DFT results

Formula & Symmetry & Case & Theory & Vacuum work function [eV] & experiment \\
\hline
UPdSn intermetallic & P63/mmc & (11-20) surface plane, top layer UPdSn, then UPdSn & DFT (r2SCAN) & 3.89 & - \\
europium iridium silicide (EuIrSi3) & I4mm & (101) surface plane, top layer Eu, then Si & DFT (r2SCAN) & 2.27 & - \\
SrAgGa6 intermetallic & P4/mmm & (001) surface plane, top layer Sr, then Ga & DFT (r2SCAN) & 2.36 & - \\
Sc3FeC4 & Immm & (001) surface, ending in Sc over 2 C & DFT (r2SCAN) & 2.35 & - \\
zinc iron tin oxide (ZnFeSnO4) & Imma & (101) surface plane, top layer half a plane of Fe, then Zn & DFT (r2SCAN) & 3.42 & - \\
AlB2-type VB2 (10-10) & - & top layer half a plane of V, then B & DFT (r2SCAN) & 3.62 & VB2 (P6/mmm): work function 3.95 eV (thermionic emission) \\
V8Zn intermetallic & I4/mmm & (101) surface plane, top layer 3 V, then V2Zn & DFT (r2SCAN) & 3.58 & - \\
yttrium indium oxide (Y4In2O) & P21/m & (10-1) surface plane, top layer O, then Y & DFT (r2SCAN) & 3.48 & - \\
YbPb intermetallic & P4/mmm & (001) surface plane, top layer half a plane of Yb, then Pb & DFT (r2SCAN) & 2.66 & - \\
ErCu2Si2 & I4/mmm & (101) surface, ending in Cu over Si & DFT (r2SCAN) & 4.85 & - \\
beta′-NbRu (001) & - & top layer Ru, then Nb & DFT (r2SCAN) & 4.03 & - \\
dysprosium copper germanide (Dy2CuGe6) & Amm2 & (100) surface plane, top layer CuGe4, then Dy2Ge2 & DFT (r2SCAN) & 4.89 & - \\